{"formula": "Mg₅SSe₅Zn", "sg": "Pm, monoclinic", "xc": "DFT-PBE", "electron effective mass m* [m0]": 0.20}